formula  space group  case  functional  remark  result  observed
rhombohedral AgCdSe$_{2}$Tl  R3m  -  r²SCAN+rVV10  -  total magnetic moment per atom 0.00 μB per atom  -
CoPtCu2Au7O2  P3m1  wavelength: 633, thickness: 10  r²SCAN+rVV10  -  E$_{p}$,mid/E$_{p}$,max of the three principal plasma energies 1; reflectance (633 nm) 67 %; quasi-static Q$_{LSPR}$ (−ε$_{1}$/ε$_{2}$) at 633 nm 1.07; CIELAB lightness 78; CIE a* 8; b* 8  -
cubic IKO$_{3}$  I23  -  DFT (r2SCAN)  -  total magnetic moment per atom 0.00 μB per atom  -
trigonal Ba$_{3}$Pt$_{2}$Sr  P$\bar{3}$m1  -  DFT (r2SCAN)  -  crystal density 5.55 g cm⁻³; formation energy with respect to competing phases 10 meV/atom; E$_{coh}$ per atom 3.92 eV atom⁻¹; density of states at the Fermi level 0.46 per eV per atom  -
MgPtBi  F-43m  -  DFT-PBEsol  -  bulk resistivity at room temperature 11.5 micro-ohm cm  -
orthorhombic I$_{4}$PbTl$_{2}$  Cmmm  -  r²SCAN+rVV10  -  crystal density 5.77 g cm⁻³; formation energy with respect to competing phases 43 meV/atom; E$_{coh}$ per atom 2.64 eV atom⁻¹  -
zavaritskite (BiFO)  -  -  r²SCAN+D4  -  crystal density 9.40 g cm⁻³; formation energy with respect to competing phases -28 meV/atom  density = 9.1 g/cm³ (E0_1 type)
orthorhombic AlCaPt  Cmcm  -  DFT (r2SCAN)  -  total magnetic moment per atom 0.00 μB per atom  -
cubic CoCuZr$_{2}$  Fm$\bar{3}$m  -  DFT (r2SCAN)  -  solar absorptance of a flat surface 45 %; quasi-static Q$_{LSPR}$ (−ε$_{1}$/ε$_{2}$) at 633 nm 0.04; reflectance (633 nm) 49 %; visible light transmittance of a 10 nm thick film 34 %  -
rhombohedral AsBrSr$_{2}$  R$\bar{3}$m  -  DD-r²SCANH with spin-orbit coupling  -  calculated E$_{gap}$ 2.63 eV  -
orthorhombic AlAuYb  Pnma  -  DFT (r2SCAN)  -  crystal density 10.66 g cm⁻³; formation energy with respect to competing phases -41 meV/atom; E$_{coh}$ per atom 3.83 eV atom⁻¹; density of states at the Fermi level 0.76 per eV per atom  -
cubic Li$_{5}$P$_{6}$Pt$_{6}$  Im$\bar{3}$m  -  PBEsol, at 300 K with vibrations  -  vibrationally corrected PBEsol equilibrium volume at room temperature 15.18 Å³/atom  -
orthorhombic B$_{2}$Gd$_{3}$N$_{3}$  Cmmm  -  DFT (r2SCAN)  the magnetic order is undecided  total magnetic moment per atom 0.00 μB per atom  -
tetragonal IrLu$_{2}$Pt  P4/mmm  -  DFT (r2SCAN)  -  crystal density 15.98 g cm⁻³; formation energy with respect to competing phases 23 meV/atom; E$_{coh}$ per atom 6.54 eV atom⁻¹; density of states at the Fermi level 0.47 per eV per atom  -
tetragonal CaF$_{2}$HRb  P4/mmm  -  the Bethe-Salpeter equation (on r²SCAN's bands)  -  S$_{1}$ exciton binding energy (BSE) 1.789 eV; first bright exciton energy above S$_{1}$ 0.000 meV; energy difference ΔE between the first non-dark singlet state and the lowest singlet state 0.000 meV; total oscillator strength of the lowest bright exciton 5.42 per nm³; lowest bright exciton oscillator strength for optimally polarised light 8.1 per nm³; ΔE$_{ST}$ 756.4 meV  -
rhombohedral Bi$_{2}$S$_{4}$Sr  R$\bar{3}$m  -  hybrid DFT (HSE06)  -  calculated E$_{gap}$ 1.94 eV  -